Calculated properties

DFT-PBEsol predicts that a neutral V_W center (site 2 of 2) in Mo3W4 in C2/m (28-atom simulation cell, Mo-rich chemical potentials) has a defect formation energy of 3.45 eV.
TPSS gives a neutral Al_In center (site 2 of 2) in Al2InAs3 in P1 (24-atom supercell, referenced to the pure elements) (remark: doubtful: it includes the strain energy of another functional's geometry) a defect formation energy of -0.74 eV.
DFT-r2SCAN predicts that a neutral V_C center (site 1 of 4) in TiTa2C3 in Pmmm (48-atom supercell, referenced to the pure elements) has a defect formation energy of 0.95 eV.
SCAN+rVV10 predicts that a neutral Cd_Zn center (site 2 of 2) in Zn6CdMgO8 in P3m1 (32-atom supercell, referenced to the pure elements) (remark: doubtful: it includes the strain energy of another functional's geometry) has a defect formation energy of 1.29 eV.
SevenNet-l3i5 (machine-learned potential) gives a neutral V_Ti center (next to 1 Co, 5 Pt, 5 Si and 4 Ti) in Pt3CoTi4Si4 in Pm (24-atom supercell, referenced to the pure elements) a defect formation energy of 2.35 eV.
DFT-PBEsol gives a neutral Sc vacancy in a sheet of ScSeCl (36-atom cell, from the pure elements) a defect formation energy of 7.24 eV.
r2SCAN+SOC gives a neutral V_Sn center (site 3 of 3) in Sn3Ge13 in Cm (48-atom simulation cell, Sn-rich chemical potentials) (remark: doubtful: it includes the strain energy of another functional's geometry) a defect formation energy of 1.61 eV.
PET-MAD-S 1.6 (machine-learned potential) gives a neutral Ag vacancy (site 1 of 2) in Y4AuAg3 in P4/mmm (32-atom cell, from the pure elements) a defect formation energy of 1.36 eV.